DFT results

We ran HSE06 on Y2CdCu (space group P4/mmm) and found that its C13 is 46.70 GPa, its C33 is 94.65 GPa, its C44 is 41.12 GPa, its Poisson's ratio ν_H in the Hill approximation is 0.275, its polycrystalline longitudinal elastic wave velocity v_l is 4.154 km s⁻¹ and its polycrystalline transverse sound velocity is 2.314 km s⁻¹.

We ran rVV10 on Bi4S3OCl4 (space group P3m1) and found that its C13 is 16.03 GPa, its C33 is 23.74 GPa, its C44 is 9.11 GPa and its Poisson's ratio ν_H in the Hill approximation is 0.297.

When ordered Ba0.25Ca0.75Se (space group P4/mmm) is calculated with SG4, the C13 is 16.33 GPa, the C33 is 110.0 GPa, the C44 is 20.98 GPa, the Poisson's ratio ν_H in the Hill approximation is 0.247, the polycrystalline longitudinal elastic wave velocity v_l is 4.497 km s⁻¹ and the polycrystalline transverse sound velocity is 2.608 km s⁻¹.

We ran optPBE-vdW on SrRh2Zn (space group R-3m) and found that its C13 is 14.78 GPa, its C33 is 108.5 GPa, its C44 is 8.86 GPa, its isotropically averaged Drude plasma energy is 2.279 eV, its ħω_p,ab is 2.675 eV and its ħω_p,c is 1.126 eV.

When CoCu8 (space group I4/mmm) is calculated with PBEsol, the C13 is 152.4 GPa, the C33 is 211.1 GPa, the C44 is 101.1 GPa, the largest atomic spin magnetic moment is 1.137 μ_B, the Poisson's ratio ν_H in the Hill approximation is 0.341 and the polycrystalline longitudinal elastic wave velocity v_l is 5.215 km s⁻¹.

We ran PBEsol on KAlSiO4 (space group I-4) and found that its C13 is 38.01 GPa, its C33 is 87.56 GPa, its C44 is 5.77 GPa and its Poisson's ratio ν_H in the Hill approximation is 0.354.

When LaBiO2Te (space group I4mm) is calculated with PBEsol, the C13 is 43.77 GPa, the C33 is 97.48 GPa, the C44 is 21.46 GPa, the Poisson's ratio ν_H in the Hill approximation is 0.302, the polycrystalline longitudinal elastic wave velocity v_l is 3.808 km s⁻¹ and the polycrystalline transverse sound velocity is 2.027 km s⁻¹.

When KScTe2 (space group P-3m1) is calculated with PBEsol, the C13 is 18.73 GPa, the C33 is 63.49 GPa, the C44 is 19.87 GPa, the Poisson's ratio ν_H in the Hill approximation is 0.254, the polycrystalline longitudinal elastic wave velocity v_l is 3.649 km s⁻¹ and the polycrystalline transverse sound velocity is 2.095 km s⁻¹.

When PtTiTe3S (space group P3m1) is calculated with rVV10, the C13 is 25.75 GPa, the C33 is 37.89 GPa, the C44 is 14.29 GPa, the largest atomic spin magnetic moment is 0.228 μ_B and the Poisson's ratio ν_H in the Hill approximation is 0.299.

When Zr2S (space group P-3m1) is calculated with PBEsol, the C13 is 96.24 GPa, the C33 is 224.2 GPa, the C44 is 60.83 GPa, the Poisson's ratio ν_H in the Hill approximation is 0.339, the polycrystalline longitudinal elastic wave velocity v_l is 5.592 km s⁻¹ and the polycrystalline transverse sound velocity is 2.759 km s⁻¹.

When BaPtZnIn (space group R3m) is calculated with HSE06, the C13 is 30.91 GPa, the C33 is 65.92 GPa, the C44 is 10.39 GPa, the Poisson's ratio ν_H in the Hill approximation is 0.353, the polycrystalline longitudinal elastic wave velocity v_l is 3.085 km s⁻¹ and the polycrystalline transverse sound velocity is 1.470 km s⁻¹.

We ran PBEsol on Sr5Sb2OTe (space group P4/mmm) and found that its C13 is 19.82 GPa, its C33 is 78.05 GPa, its C44 is 18.45 GPa, its Poisson's ratio ν_H in the Hill approximation is 0.244, its polycrystalline longitudinal elastic wave velocity v_l is 3.944 km s⁻¹ and its polycrystalline transverse sound velocity is 2.296 km s⁻¹.

When ZrNbRu (space group I4mm) is calculated with HSE06, the C13 is 127.3 GPa, the C33 is 291.1 GPa, the C44 is 103.0 GPa, the Poisson's ratio ν_H in the Hill approximation is 0.279, the polycrystalline longitudinal elastic wave velocity v_l is 6.020 km s⁻¹ and the polycrystalline transverse sound velocity is 3.334 km s⁻¹.

When Ru3PtNi2 (space group P3m1) is calculated with PBEsol, the C13 is 175.6 GPa, the C33 is 461.0 GPa, the C44 is 91.63 GPa, the largest atomic spin magnetic moment is 0.628 μ_B, the Poisson's ratio ν_H in the Hill approximation is 0.308 and the polycrystalline longitudinal elastic wave velocity v_l is 5.818 km s⁻¹.

When RbMgBiBr6 (space group P312) is calculated with LDA (remark: doubtful: it relaxed to a cell whose proportions differ from the given one's by over 8%), the C13 is 13.14 GPa, the C33 is 11.82 GPa, the C44 is 7.80 GPa, the Poisson's ratio ν_H in the Hill approximation is 0.345, the polycrystalline longitudinal elastic wave velocity v_l is 2.292 km s⁻¹ and the polycrystalline transverse sound velocity is 1.116 km s⁻¹.

When SrCaBiI (space group R3m) is calculated with PBEsol, the C13 is 15.65 GPa, the C33 is 32.63 GPa, the C44 is 13.80 GPa, the Poisson's ratio ν_H in the Hill approximation is 0.266, the polycrystalline longitudinal elastic wave velocity v_l is 2.844 km s⁻¹ and the polycrystalline transverse sound velocity is 1.605 km s⁻¹.